- SrCO3 (R3m), -0.75% biaxial strain in the (11-20) plane: HSE06 hybrid DFT calculated band gap 6.3 eV
- monoclinic C2MgN2S2 (No. 14): rVV10 volume 18 Å³ per atom